{"formula": "Zn₃PtY₄", "sg": "P4/mmm, No. 123", "xc": "DFT (r2SCAN)", "mean Bader charge (Y) [e]": 1.55, "mean Bader charge (Pt) [e]": -2.01, "mean Bader charge (Zn) [e]": -1.40}